Calculated properties

[B2GP-PLYP-D3(BJ)//ωB97X-D3(BJ)] electron-impact ion-pair formation from gas-phase ReO2Cl3 giving ReOCl3⁺ and O⁻ (remark: not checked against measurements): reaction threshold energy from thermochemistry at 0 K = 12.18 eV
[B2GP-PLYP-D3(BJ)//ωB97X-D3(BJ)] dissociative electron attachment to gas-phase CoF(NH2) yielding Co(NH2)⁻ + F (remark: not checked against measurements): reaction threshold energy from thermochemistry at 0 K = 4.60 eV
[PBE0-D3(BJ)//ωB97X-D3(BJ)] gas-phase MnCl(CO)2⁺ production via e⁻ + MnCl(CO)3 → MnCl(CO)2⁺ + CO + 2e⁻ (remark: not checked against measurements): reaction threshold energy from thermochemistry at 0 K = 7.95 eV
[r2SCAN-D4//ωB97X-D3(BJ)] Cl atom elimination upon electron attachment to isolated MoO2Cl2(OH2) yielding MoO2Cl(OH2)⁻ as fragments held weakly together (remark: not checked against measurements; a ground state's spin is unsure): reaction threshold energy from thermochemistry at 0 K = 1.89 eV
[ωB97M-V//ωB97X-D3(BJ)] electron-impact cracking of MoOBr3 gas to MoOBr2⁺ + Br + 2e⁻ (remark: not checked against measurements): reaction threshold energy from thermochemistry at 0 K = 11.68 eV
[B2GP-PLYP-D3(BJ)//ωB97X-D3(BJ)] gas-phase Co(SiH3)(CO)⁺ production via e⁻ + Co(SiH3)(CO)2 → Co(SiH3)(CO)⁺ + CO + 2e⁻ (remark: not checked against measurements; a ground state's spin is unsure): reaction threshold energy from thermochemistry at 0 K = 8.65 eV
[ωB97M-V//ωB97X-D3(BJ)] dissociative electron attachment to gas-phase RuH2(PF3)3 yielding RuH(PF3)3⁻ + H (remark: not checked against measurements): reaction threshold energy from thermochemistry at 0 K = 0.25 eV
[B2GP-PLYP-D3(BJ)//ωB97X-D3(BJ)] gas-phase dissociative ionization e⁻ + MgH(NEtMe) → Mg(NEtMe)⁺ (rearranged) + H + 2 e⁻ (remark: not checked against measurements): reaction threshold energy from thermochemistry at 0 K = 9.53 eV
[PBE0-D3(BJ)//ωB97X-D3(BJ)] gas-phase dissociative electron attachment e⁻ + SnCl2(OMe2) → SnCl2⁻ + Me2O (remark: not checked against measurements): reaction threshold energy from thermochemistry at 0 K = -0.91 eV
[r2SCAN-D4//ωB97X-D3(BJ)] gas-phase ion-pair formation e⁻ + InMe(dmp) → In(dmp)⁺ + CH3⁻ + e⁻, dmp: 3-dimethylaminopropyl (remark: not checked against measurements): reaction threshold energy from thermochemistry at 0 K = 7.49 eV
[CCSD(T)//ωB97X-D3(BJ)] gas-phase ion-pair formation e⁻ + SnMeBr → SnMe⁺ + Br⁻ + e⁻ (remark: not checked against measurements): reaction threshold energy from thermochemistry at 0 K = 6.93 eV
[r2SCAN-D4//ωB97X-D3(BJ)] the gas-phase dissociative ionization e⁻ + NEt3 → CH3CH2N(CH2)CH2CH3 + CH3⁺ + 2 e⁻, parent molecule: triethylamine: reaction threshold energy from thermochemistry at 0 K = 13.16 eV
[PBE0-D3(BJ)//ωB97X-D3(BJ)] gas-phase dissociative electron attachment e⁻ + GaMe2(GeH3) → GaMe2 + GeH3⁻ (remark: not checked against measurements): reaction threshold energy from thermochemistry at 0 K = 1.27 eV
[B2GP-PLYP-D3(BJ)//ωB97X-D3(BJ)] the gas-phase dissociative electron attachment e⁻ + CH3CO → CO + CH3⁻, parent molecule: acetyl radical (remark: not checked against measurements): reaction threshold energy from thermochemistry at 0 K = 0.52 eV
[PBE0-D3(BJ)//ωB97X-D3(BJ)] electron-impact cracking of RhCl(PF3)2 gas to Rh(PF3)2⁺ + Cl + 2e⁻ (remark: not checked against measurements): reaction threshold energy from thermochemistry at 0 K = 11.17 eV
[PBE0-D3(BJ)//ωB97X-D3(BJ)] gas-phase dissociative ionization e⁻ + AlCpMe2 → AlCpMe + CH3⁺ + 2 e⁻ (remark: not checked against measurements): reaction threshold energy from thermochemistry at 0 K = 13.15 eV